DFT results

We ran PET-MAD-S 1.6 (machine-learned potential) on copper cadmium gallium sulfide (CuCd2GaS4) (space group #121) ((100) in-plane biaxial strain of -3.6%) (remark: without LO-TO splitting) and found that its highest zone-center phonon frequency is 338 cm⁻¹.

We ran PBEsol on scandium gallium nitride (Sc5GaN6) (space group #187) (remark: without LO-TO splitting) and found that its highest zone-center phonon frequency is 683 cm⁻¹.